{"compound": "Pt2Pd3", "space_group": "Immm", "method": "MACE-MPA-0 (machine-learned potential)", "remark": "without LO-TO splitting", "highest optical phonon frequency at Γ [1/cm]": 184}